With r²SCAN, we obtain for cubic Cs₂BiF₆ (Fm3̄m) a net magnetic moment of 0.0 μB per atom.

With r²SCAN, we obtain for monoclinic Fe₆Al₅Ge (P2/m) a net magnetic moment of 0.0 μB per atom.

Calculations on triclinic C₃₀H₁₅IN₉ (P1) with r2SCAN+rVV10 yield a net magnetic moment of 0.0 μB per atom.

In the lab, CuFe2O4 (spinel, Fd-3m) shows a saturation moment per atom of 0.186 μB (from saturation magnetisation). Calculations on inverse spinel CuFe₂O₄ (Imma) with r2SCAN+U yield a net magnetic moment of 0.1 μB per atom.